Formula & Method & Remark & Directionally averaged hole effective mass (harmonic mean) [m_0] \\
\hline
B3 titanium carbide & DFT-PBEsol & doubtful & 0.831 \\